crystal, space group, case, method, remark, result
(10-10) LaAuSn surface, P6_3mc, "AuSn-terminated, with 2 La beneath", r2SCAN meta-GGA, -, surface energy γ 1.18 J/m^2
Mg2GeSiN4, Pmn21, "Li on Mg's site, in the growth that favours it most", r²SCAN with HSE06 band edges, further charges may be stable, energy of formation for net charge +1 with the electron chemical potential at the VBM 2.37 eV; energy of formation for net charge 0 with the electron chemical potential at the VBM 2.08 eV; energy of formation for net charge -1 with the electron chemical potential at the VBM 3.21 eV
Ge5Si11, P1, "point defect B_Ge, 1a site (0, 0, 0), most favorable growth conditions for the defect", r²SCAN with HSE06 band edges, -, E_form (EF at midgap) 0.68 eV
Sr3SiO, Pnma, "point defect B_Si, defect formation energy minimized over growth conditions", r²SCAN+rVV10 with HSE06 band edges, -, E_form (EF at midgap) 2.46 eV
ZrMoP, P-62m, "(11-20) surface, ending in half a plane of Mo over Mo and, on the other side, ending in half a plane of Mo over 3 P", r2SCAN meta-GGA, -, average surface formation energy 2.56 J/m^2; mean tensile surface stress averaged over in-plane directions 1.9 N/m
(112) orthorhombic vanadium(III) phosphate surface, Cmcm, "O-terminated, with O beneath, from the bulk band edges", HSE06 hybrid DFT, -, EA 4.43 eV
Mn3Pd5, Cmmm, "(110) surface, ending in Pd over Mn", r2SCAN meta-GGA, -, workfunction 4.31 eV
HgIn4As4Se, R3m, "point defect Se_As, Wyck. 3a, frac. coords. 0 0 0.05", HSE06 hybrid DFT, -, (1+/0) defect level above the top of the valence band 0.30 eV; (1+/0) defect level below the bottom of the conduction band 0.00 eV
C2H10N2O6P2Zn2, P2_1/c, "point defect Cl_O, Wyckoff 4e, x = 0.43, y = 0.73, z = 0.2", HSE06 hybrid DFT, -, (1+/0) defect level above the top of the valence band 3.95 eV; (1+/0) defect level below the bottom of the conduction band 3.15 eV; (0/1-) defect level above the top of the valence band 3.95 eV; (0/1-) defect level below the bottom of the conduction band 3.15 eV
antifluorite potassium hexachloroplatinate, Fm-3m, point defect Ba_K, r²SCAN+rVV10 with HSE06 band edges, further charges may be stable, 300 K emission peak width (FWHM) for capture of a VBM hole by the 0 charge state 0.54 eV
TiNbC2, R-3m, -, r2SCAN meta-GGA, -, E_f -0.84 eV per atom
rutile TiO2, P42/mnm, Ga on Ti's site next to Mg on Ti's site, HSE06 hybrid DFT, sensitive to the host's soft mode; Ga_Ti–Mg_Ti(0) may not be converged, metastable (1+/0) defect level above the top of the valence band 0.11 eV; metastable (1+/0) defect level below the bottom of the conduction band 3.27 eV; metastable (0/1-) defect level above the top of the valence band 0.44 eV; metastable (0/1-) defect level below the bottom of the conduction band 2.94 eV